Simulation summary

Task: estimate the DFT (PBE) result for CmB6 (space group Pm-3m).
Answer: density 7.44 g/cc, cohesive energy per atom 6.22 eV atom⁻¹ and Fermi-level density of states 0.22 per eV per atom

Task: estimate the hybrid DFT (HSE06) result for Ca2ZrF8 (space group I-42m).
Answer: computed E_gap 8.9 eV

Task: estimate the DFT (r2SCAN) result for CaAuP (space group P63/mmc).
Answer: mean atomic volume 21 Å³/atom

Task: estimate the r2SCAN+U result for triclinic Mn₄F₁₁ (space group P1).
Answer: density 3.31 g/cc

Task: estimate the DFT (r2SCAN) result for triclinic AgFe₂O₄ (space group P1̄).
Answer: net spin moment 0.3 μB/atom

Task: estimate the DFT (r2SCAN) result for cubic cesium telluride (space group Fm3̄m).
Answer: mean atomic volume 60 Å³/atom

Task: estimate the DFT (r2SCAN) result for trigonal ScZr₂ReCu₂ (space group P3̄m1).
Answer: formation energy from the elements -0.2 eV atom⁻¹

Task: estimate the r2SCANh result for KLiZnCl4 (space group I222).
Answer: net spin moment 0.0 μB/atom